the reaction CH3OH* → CH3O* + H* on Rh(111) precovered with 9.9 CO per nm² (1.01 nm² cell) was studied in rev-vdW-DF2 (remark: not checked against measurements), where its reaction energy for separately adsorbed reactants and products equals 0.48 eV.
the elementary step CHCHCH* + * → C₂H₂* + CH* on Mo(110) was studied in RPBE//rev-vdW-DF2 (remark: not checked against measurements), where its reaction energy for separately adsorbed reactants and products equals -1.22 eV.